DFT results

The band of the antisymmetric N-H stretch of weakly hydrogen-bonded NH2 bonded to Al (3 modes per cell) at the reacting site before the step N-H* + Hf(NEtMe)4 → N-Hf(NEtMe)3* + HNEtMe on AlN(10-10) surface with each top-layer Al capped by one NH2 and each top-layer N by one H (0.9 nm² cell) was studied in r2SCAN+rVV10 (remark: rough for a hydrogen-bonded group), where its Morse-corrected vibrational frequency equals 3395 1/cm.